Calculated properties

At the r2SCAN level, CaHg2Tl (Fm-3m, #225) shows a net magnetic moment μ of 0.00 μB/atom. At the PBE level, ZnMnFeF6 (C2/m, #12) shows a net magnetic moment μ of 0.56 μB/atom. At the vdW-DF-cx level, HfNF (P4/nmm) shows a net magnetic moment μ of 0.00 μB/atom. According to r2SCAN, MgRu2Sn (Fm-3m) (remark: the magnetic order is undecided) has a net magnetic moment μ of 0.14 μB/atom.